Cd4Hg2Se3Te3 in P3m1, No. 156 by PET-MAD-S 1.6 (machine-learned potential) -> bulk modulus 42 GPa
InS in P63/mmc, No. 194, on the lattice of InSe by PET-OMAD-S+D3(BJ) (machine-learned potential) -> bulk modulus 14 GPa
Ni3PtCo3 in R3m, No. 160 by EAM (force field) -> bulk modulus 180 GPa
GaP, on the lattice of GaAs by PET-OMat-S+D3(BJ) (machine-learned potential) -> bulk modulus 43 GPa [measured: unstrained GaP (zincblende, F-43m): bulk modulus = 88.7 GPa]
ZrPCl in P3m1 by PET-OMAD-S+D3(BJ) (machine-learned potential) -> bulk modulus 37 GPa
SnGe2Si3N8 in Pm, No. 6 by PET-MAD-S 1.6 (machine-learned potential) -> bulk modulus 173 GPa
Zn3HgMgSe5 in R3m, No. 160 by PET-MAD-S 1.6 (machine-learned potential) -> bulk modulus 54 GPa
SnPbI4 in R-3m, No. 166 by rev-vdW-DF2 -> bulk modulus 14 GPa
Mo by optB88-vdW -> bulk modulus 260 GPa [measured: bulk modulus = 261 GPa (bcc)]
ordered CdSe0.5Te0.5 in P-4m2, No. 115 by PBEsol -> bulk modulus 46 GPa
Sn3Ni3Sb in Cm, No. 8 by PET-OMat-S (machine-learned potential) -> bulk modulus 100 GPa
Ga2AlN3 in P3m1 by LDA -> bulk modulus 205 GPa
LiCoSc2 in Fm-3m by SevenNet-0 (machine-learned potential) -> bulk modulus 70 GPa
Mo3Ti3C2P4 in P-3m1, No. 164 by PBEsol -> bulk modulus 214 GPa
GaIn4BSb6 in Cm, No. 8 by PET-OMAD-S (machine-learned potential) -> bulk modulus 48 GPa
MgZnPI in P3m1 by SevenNet-0 (machine-learned potential) -> bulk modulus 30 GPa